Calculated properties

PET-MAD-S 1.6+D3(BJ) (machine-learned potential) gives a (11-20)-oriented surface of SrPbF4 (R-3m) (slab thickness = 4.2 Å) a surface energy of 0.5 J/m².
PBE0@PBE gives a 2D form of WO2 (tungsten(IV) oxide) (P63/mmc) (number of layers: 2) an ionization potential of 6.9 eV.